Simulation summary

With SevenNet-l3i5 (machine-learned potential), we obtain for a substitutional N impurity at the S site in 1T-NbS2 (1 in 18) (remark: doubtful: it includes the strain energy of another functional's geometry) a substitution energy E_sub of 1.03 eV.